Calculated properties

## zinc-blende ZnS in F-43m
an optimally tuned hybrid (PBE-based) results
optimally tuned αSR: 31.5 %
quadratic spread of the Wannier function used to tune the functional: 2.05 Å²

## AgTe2 in Pa-3
r²SCAN+rVV10 results
net magnetic moment μ: 0.00 μB per atom

## Pd7Au5 in P-4m2
r2SCAN results
ΔHf: -0.09 eV atom⁻¹

## BiAuO2 in P21/m
r2SCAN results
bulk modulus B0: 62 GPa

## AgHf14ZrO32 in P1, (001) surface
r2SCAN results
specific surface energy: 1.49 J m⁻²

## Ag2InBSe4 in I-4
HSE06 results
calculated minimum direct band gap: 1.64 eV
calculated SOC-corrected band gap: 1.51 eV

## Zr30Sn18Si5Sb in R-3m
r2SCAN results
ΔHf: -0.76 eV atom⁻¹

## Mg5SeS4 in I4/mmm
HSE06 results
calculated minimum direct band gap: 3.67 eV
crystal density: 3.01 g cm⁻³
E_hull (compound itself excluded from the hull): 14 meV atom⁻¹

## Fe8Co2Ge in C2/m
r2SCAN results
ΔHf: -0.10 eV atom⁻¹

## Pt4Si in P4/nmm, (113) surface
RPBE results
RPBE adsorption energy of CO: -1.64 eV

## Ca2Pd6Sb in R-3m, non-spin-polarized
r2SCAN results
ΔHf: -0.68 eV atom⁻¹

## Ga3AlN4 in Pm
fully quasi-harmonic phonons in HSE06 (with r²SCAN's k-mesh correction) results
full-QHA orientation-averaged linear expansion coefficient αL at 300 K with the HSE06 hybrid functional: 3.5 ppm/°C

## TaSe2 in P-6m2
r²SCAN+rVV10 results
remark: the magnetic order is undecided
maximum local magnetic moment: 0.40 Bohr magnetons
magnitude of the spin polarisation of the Fermi-level density of states: 38 %

## Co2FeSi in Fm-3m, (110) surface
RPBE results
remark: on (110), next to Fe
RPBE energy of the H2 dissociation transition state relative to the gas-phase molecule and clean surface: 0.05 eV

## Ti3Ta2C4 in C2/m
r2SCAN results
elongation of the equilibrium crystal shape: 1.1
flatness of the equilibrium crystal habit: 1.03
proportion of the equilibrium particle surface occupied by the dominant facet type: 65 %
Wulff-averaged surface energy: 2.121 J m⁻²
energy of formation of a 5 nm nanocrystal: -0.662 eV atom⁻¹
Wadell sphericity of the Wulff polyhedron: 0.82

## full-Heusler Ni2TiSn, (110) slab, non-spin-polarized
PBEsol results
WF: 4.45 eV

## ScRh3B in Pm-3m
r2SCAN results
net magnetic moment μ: 0.00 μB per atom

## BaPt5 in P6/mmm
HSE06 results
crystal density: 16.03 g cm⁻³
E_hull (compound itself excluded from the hull): -71 meV atom⁻¹
experimental value: density 16.21 g/cm³ (CaCu5 type, X-ray density, X-ray powder diffraction)

## Ta8B11 in Imm2, (120) surface
r2SCAN results
WF: 4.32 eV

## MnCuGa in Imma
r2SCAN results
crystal density: 7.53 g cm⁻³
E_hull (compound itself excluded from the hull): 28 meV atom⁻¹
E_coh: 3.48 eV atom⁻¹
D(EF): 0.28 per eV per atom

## L12 Ni3Ge, compare: elements
PBEsol results
V0 (PBEsol): 10.95 Å³ per atom
PBEsol formation energy: -0.343 eV atom⁻¹
experimental value: formation enthalpy -117 kJ/mol, or -0.303 eV/atom

## MgCdPo2 in R3m, (01-18) slab
r2SCAN results
specific surface energy: 0.25 J m⁻²

## MnZrO3 in R-3
HSE06 results
ΔHf: -2.88 eV atom⁻¹

## L21 Cu2ZrAl, (311) slab
r2SCAN results
WF: 3.98 eV

## Gd8TaNb7O32 in C2
HSE06 results
calculated SOC-corrected band gap: 5.26 eV

## Nd4Bi3Te in I4/mmm
r²SCAN+rVV10 results
ΔHf: -1.36 eV atom⁻¹

## Ba3Mg4Sn4 in Immm
r2SCAN results
net magnetic moment μ: 0.00 μB per atom

## inverse perovskite Ba3PbO, (110) slab
RPBE results
RPBE adsorption energy of O: -0.91 eV
RPBE adsorption energy of C: 3.83 eV
DFT-RPBE ΔΔE_ads(C − O): 4.74 eV

## CaZnSi2O6 clinopyroxene
r2SCAN results
crystal density: 3.85 g cm⁻³
E_hull (compound itself excluded from the hull): 9 meV atom⁻¹
E_coh: 5.85 eV atom⁻¹

## CdZn3Se4 in P-43m, interstitial S
the study of a defect (r²SCAN, against HSE06's band edges) results
mid-gap defect formation energy in the most favourable chemical-potential limit: 2.01 eV
formation energy of the interstitial with the Fermi level at midgap, referenced to the pure element: 1.75 eV

## Ag16CuCd8Si7O32 in P1
r2SCAN results
shear elastic modulus: 16 GPa
E-modulus: 44 GPa

## Hf3Co2In3 in Cmcm
r2SCAN results
ΔHf: -0.10 eV atom⁻¹